Simulation summary

Calculations on GaAl2P2As(010) in Imm2, #44 (17.8 Å film) with HSE06@PBE yield an ionization potential (IP) of 5.7 eV.

Calculations on Hf2ZrSnSi4O16 in P-4m2 with PBEsol yield an E_f of -3.0 eV/atom.

With PBE+D4, we obtain for tellurium replacing arsenic (site 2 of 5) in In3Al2As5 in Cm, #8 (1 in 15) a substitution energy E_sub of 0.7 eV.

With PBE, we obtain for WCrSi4(100) in Cmmm, #65 (6.7 Å film) (remark: doubtful) a surface energy γ of 2.1 J m⁻².